Computed values

filled skutterudite LaFe$_4$P$_{12}$
functional: PBE
remark: doubtful
mean density of states in a window of roughly ±0.4 eV centred on E$_F$: 0.292 states/eV per atom

TaNbN [P3m1], +1% uniaxial strain along [0001]
functional: r2SCAN
mean density of states in a window of roughly ±0.2 eV centred on E$_F$: 0.412 states/eV per atom
average Fermi velocity: 6.153 10⁵ m/s
strain energy E$_s$: 1.099 meV/atom
longitudinal stress in uniaxial tension (+) or compression (−): 2.485 GPa

PbSiCS, sheet
functional: PBEsol
remark: doubtful
ionization potential (IP): 4.47 eV

HgMgHF3 [Cmcm, No. 63]
functional: PBE
calculated minimum direct energy gap: 3.228 eV

ErGa3 [Pm-3m]
functional: PBEsol
mean density of states in a window of roughly ±0.2 eV centred on E$_F$: 2.318 states/eV per atom
average Fermi velocity: 1.362 10⁵ m/s
spin polarization near E$_F$: -84.71 %
largest on-site spin moment: 2.514 Bohr magnetons

SnSi3 [C2/m], on the lattice of GeSi3
functional: PBE
average nearest-neighbor distance: 2.362 Å
mean bond length between the Sn site and its 4 nearest neighbours: 2.561 Å

fcc Ti
functional: spline MEAM (force field)
bulk modulus B$_0$: 99 GPa
expt.: Ti (hcp, P63/mmc): bulk modulus 110 GPa

1T-HfSe$_2$, +2.25% shear, axes [11$\bar{2}$0] and [0001]
functional: r²SCAN+rVV10
remark: without LO-TO splitting
maximum zone-center phonon frequency (no LO-TO splitting): 222 cm^-1